* MnKH3 (space group Pm-3m): DFT-r2SCAN V/N 12 A^3/atom
* Na2RhH7 (space group Cmcm): DFT-r2SCAN V/N 10 A^3/atom
* K2LiAgF6 (space group Fm-3m): DFT-r2SCAN V/N 14 A^3/atom
* GaCoSc (space group Cmcm): DFT-PBEsol V/N 15 A^3/atom